First-principles data

| crystal | space group | case | functional | remark | substitution energy [eV] |
|---|---|---|---|---|---|
| BaPd₆Sb₄ | No. 187 | substitutional Sn on the Sb site (9-fold site), 1 in 12 | OFR2 | doubtful: it includes the strain energy of another functional's geometry | -0.17 |